According to r2SCAN+rVV10, a surface Si atom (bonded to H and 2 Si, and to C of the adsorbate; 1.4 Å below the adsorbate-free surface's top heavy atom) beside reacted C2H2 (inserted into a surface Si-Si bond) on Si(100)-(2×1) with one OH and one H coadsorbed on each dimer in a non-alternating arrangement along the row (coverage 0.85 per nm²) (remark: the surface is metastable, as it has a lower form; other products may be lower) has a bond length Si-H of 1.49 Å, a bond length Si-Si of 2.35 Å and a bond length Si-C (to the adsorbate) of 1.87 Å.
At the PBEsol with a finer k-mesh on r2SCAN+rVV10 geometries level, the TiN/o-Hf₀.₅Zr₀.₅O₂/TiN stack in short circuit ((001)-oriented Pca2_1 film, Ti-terminated (111) electrodes) (8 cation planes thick, ordered alloy, rock-salt TiN strained to fit the film, abrupt single-domain model, polarization counted from cubic fluorite, with Nb in place of all the outermost cations and 1/2 O added for each outermost cation at its top interface, at the bottom electrode) (remark: the same calculation in r2SCAN+rVV10 missed its lab check; includes any change in the interface's bonding) shows a change in the electron barrier on polarization switching (pointing away from the electrode minus toward it) of 0.55 eV.
According to HISS + transition-state theory with a kT/h prefactor, a regular O atom near the interface of amorphous SiO2 on rutile SnO2(101) (0.3 Å into the rutile SnO2 from interface 1, total charge +1, reaction: O-H → H on another O, sought towards the channel's middle) (remark: one path at one site in one model; the reactants have a lower arrangement; not checked against measurements) has a log10 of the zero-point-corrected forward rate per second (at 125 °C) of 9.2 and a log10 of the zero-point-corrected forward rate per second (at 400 °C) of 11.0.
At the rev-vdW-DF2 level, Ru(Me-amd)2(CO)2 adsorbed on Al-terminated RuAl(100) precovered with 4.3 C2H5 per nm² (1.61 nm² cell, Me-amd: N,N'-dimethylacetamidinate) (remark: this method missed its lab check on clean surfaces; it binds differently on the clean surface) shows a change in adsorption energy from the clean surface (positive if weaker) of 1.26 eV.
According to HSE06 on r2SCAN geometries, Ge:Ti (Fd-3m, 3.12 at.% substitutional, N_Ti = 1.4×10²¹ cm⁻³) (periodic array of neutral dopants, at the undoped r2SCAN lattice, no spin-orbit coupling, conduction band edge taken at L) (remark: not checked against measurements) has a mean energy of the lowest Ti d level in the conduction band (above the valence band edge) of 1.54 eV, a bottom of the lowest Ti d level in the conduction band (above the valence band edge) of 1.10 eV, a top of the lowest Ti d level in the conduction band (above the valence band edge) of 1.89 eV, a filling of the lowest Ti d level in the conduction band of 0.0 % and a share on Ti of the lowest Ti d level in the conduction band of 56 %.
At the optB88-vdW//rev-vdW-DF2 level, CH3CH2OH adsorbed on Ir(111) precovered with 1.9 (EtCp) per nm² (1.61 nm² cell) (remark: the same calculation in rev-vdW-DF2 missed its lab check on clean surfaces; the clean surface's cell may differ in width; it binds differently on the clean surface) shows a change in adsorption energy from the clean surface (positive if weaker) of 0.02 eV.
At the RPBE level, GB diffusion of Ru in the Σ5 (310)[001] symmetric tilt GB of fcc Rh (remark: the same calculation in r2SCAN missed its lab check; may depend on the cell's width) shows an activation energy including any defect formation (along [1-30]) of 1.51 eV.
According to binary-encounter-Bethe (BEB) theory on G0W0 levels//ωB97X-D3(BJ), gaseous Mg(vinyl)2 (name: divinylmagnesium) (remark: not checked against measurements) has a total electron-impact ionization cross section at 10 eV of 0.168 Å², a total electron-impact ionization cross section at 12 eV of 1.37 Å², a total electron-impact ionization cross section at 15 eV of 3.28 Å², a total electron-impact ionization cross section at 20 eV of 6.53 Å², a total electron-impact ionization cross section at 30 eV of 10.8 Å² and a total electron-impact ionization cross section at 50 eV of 13.7 Å².
According to r2SCAN+rVV10, a 4-atom Al cluster on the hydroxylated m-HfO₂ (-111) surface, with terminal and bridging OH coverages of 2.3 and 2.3 nm⁻² (lowest form found, unreacted with the surface) (remark: this method missed its lab check; rests on an intact structure that is metastable against reacting with the surface) has an energy to detach one atom as an isolated adatom of 0.71 eV and an energy to split into adsorbed clusters of 2 and 2 atoms of 1.48 eV.
According to r2SCAN ΔSCF on HSE06 geometries, an N atom (bonded to 3 Si at 1.72 to 1.75 Å; 0.0 Å from the defect's centre; 0.2 Å into the Si0.75Ge0.25 from the interface) at an N dangling bond (backed by two Si) (charge 0; spin moment 1 μB; 0.2 Å into the Si0.75Ge0.25 from the interface) in a stack of nitrided SiO₂ on Si₀.₇₅Ge₀.₂₅(110) biaxially strained to Si (remark: atoms' shifts narrowly missed their lab check; one small model of the interface; the mean of any spin-split line; the defect has rebonded away from its first site) has a core-level N 1s binding-energy shift (relative to the same atom without the defect) of 0.03 eV.
According to LDA on r2SCAN+rVV10 geometries, a free-standing (001) film of 6 cation layers cut from polar orthorhombic (Pca21) HfO2 (polar axis c, 1×2 cell, with 2 × (OH⁻ added on the positive face and H⁺ added on the negative face), doped with 1 Al for Hf and 1 F for O per 52 Å² cell, dopants in the middle layers) (remark: not checked against measurements; includes a rearrangement of a face) has a solution energy (taking up corundum and HF and giving off monoclinic HfO2 and H2O) of -0.405 eV per Al.
According to r2SCAN meta-GGA, an O atom (bonded to 3 In; to 3 In and 1 Zn without the defect; 2.77 Å from the defect) at an O vacancy holding one H (charge +1; as H on metal; the missing O was bonded to 3 In; nearest metals In at 2.0 Å, In at 2.3 Å, In at 2.4 Å, In at 3.1 Å and In at 3.2 Å) in amorphous In-Zn oxide (In:Zn = 2:1) (remark: not checked against measurements; a learned potential made the glass; the structure isn't a minimum in HSE06; without the cell's charged background, about 0.2 eV higher per unit of positive charge; with the core hole its sign may differ) has an initial-state O 1s binding-energy shift (relative to its element's mean in the defect-free film) of -0.21 eV and an initial-state O 1s binding-energy shift (relative to the same atom without the defect) of 0.08 eV.